Calculated properties

TaCuAl6 (P4/mmm), neutral Al vacancy (next to 8 Al and 4 Cu), 32-atom cell
functional: r2SCAN+SOC
density of states within about 0.4 eV of the Fermi level: 0.459 states/eV per atom

GaPtRh2Sc4 (#166), Sn_Ga, 1 of 4 replaced
functional: r2SCAN
substitution energy: 0.37 eV

ordered HgSe0.5Te0.5 (#115), Cl_Te, Cl doping level: 12.5%
functional: PBEsol
calculated gap between filled and empty levels: 0.000 eV

Ag3Pt (#221)
functional: vdW-DF-cx
density of states within about 0.4 eV of the Fermi level: 0.340 states/eV per atom

TaW4 (I4/m), (100) surface, 17.8 Å film
functional: MGGAC
work function: 4.45 eV

NiS4V2 (#12), (001) facet, 5.2 Å thick
functional: HSE06
calculated band gap: 0.00 eV

Al6Pd5 (#12), (110) facet, 11.0 Å thick
functional: optB86b-vdW
remark: doubtful: it includes the strain energy of another functional's geometry
surface energy: 1.75 J/m²

Hf3Pd2Si4 (#12)
functional: HSE06
formation energy: -0.83 eV per atom

BLaPd4 (#191), Pd_La^{0} (6-fold site), 36-atom supercell, referenced to the pure elements
functional: PBEsol
formation energy: 4.36 eV

Ag3Ni4Pd (#69)
functional: MACE-MPA-0 (machine-learned potential)
transverse speed of sound in a polycrystal: 2.320 km/s
elastic Debye temperature: 319.9 K

CdCl6CsSc (#149)
functional: PBEsol
lowest optical phonon at the zone centre (negative if imaginary): 41.97 cm⁻¹

CN3S3Sc8 (#166), N_i^{0}, 30-atom supercell, referenced to the pure elements
functional: MS1
remark: doubtful: it includes the strain energy of another functional's geometry
formation energy: -2.92 eV

FrO3Sb (#148), N_O, 1 of 18 replaced
functional: PBEsol
net spin moment of the cell: 1 μB
largest spin moment on one atom: 0.730 μB

ScPbIO6 (P312)
functional: mBJ
calculated widest gap near the Fermi level: 3.344 eV
calculated gap between filled and empty levels: 3.344 eV

Mg6O8Ti (#225), Na_Mg, 1 of 24 replaced
functional: r2SCAN+rVV10
net spin moment of the cell: 1 μB
largest spin moment on one atom: 0.079 μB

Sc2Hf3N4 (P-3m1)
functional: PET-OMAD-S (machine-learned potential)
shear modulus (Hill average): 123.2 GPa
Young's modulus (Hill average): 305.2 GPa
elastic constant C11: 378.9 GPa
elastic constant C12: 91.28 GPa
elastic constant C13: 113.1 GPa
elastic constant C33: 359.0 GPa

FeNiTe (#164)
functional: r2SCAN+rVV10
bulk modulus: 53 GPa

akimotoite (MgSiO3) (R-3), Ir substituting for Si, 1 in 14
functional: MACE-MPA-0 (machine-learned potential)
substitution energy: 6.86 eV

NiPtZr2 (#31)
functional: PBEsol
volume: 17.5 Å³ per atom

Bi2O2Se (I4/mmm), Fe substituting for Bi, 1 in 10
functional: r2SCAN+rVV10
net spin moment of the cell: 5 μB
largest spin moment on one atom: 3.849 μB

CoCuPtTi (#47), Li_Cu, 1 of 8 replaced
functional: r2SCAN
density of states within about 0.4 eV of the Fermi level: 0.372 states/eV per atom

Ca2InPt2 (#15), (100) facet, 19.3 Å thick
functional: r2SCAN+SOC
work function: 3.29 eV

BaCuBiTe3 (P-1), neutral Bi vacancy, 36-atom cell, from the pure elements
functional: PBEsol
formation energy: 1.92 eV

Cr3Ir (Pm-3n), Co substituting for Ir, 25% Co
functional: r2SCAN
density of states within about 0.4 eV of the Fermi level: 1.246 states/eV per atom

Mo2AlC (R3m), (11-20) surface, 4.5 Å film
functional: LDA
work function: 4.28 eV

Au4GeMg5 (#123)
functional: HSE06
calculated band gap: 0.00 eV

Hg2Zn6SeS7 (P1), middle pair
functional: TM
remark: doubtful: it includes the strain energy of another functional's geometry
interaction energy of the pair (negative for attraction): 0.077 eV

AlAu5Mg4 (#123), V_Al^{0}, 40-atom supercell, referenced to the pure elements
functional: BEEF-vdW
remark: doubtful: it includes the strain energy of another functional's geometry
formation energy: 0.09 eV

CrMnRuAs (F-43m)
functional: PBEsol
remark: doubtful
elastic Debye temperature: 417.1 K

AuIrTi4 (#123), (110) facet, 6.4 Å thick
functional: HSEsol
calculated band gap: 0.00 eV

S4SnW (#8), Ta_W, 1 of 6 replaced
functional: rVV10
density of states within about 0.4 eV of the Fermi level: 0.413 states/eV per atom

HgSTe4Zn4 (#44), (100) facet, 8.5 Å thick
functional: HSE06
ionization energy: 5.90 eV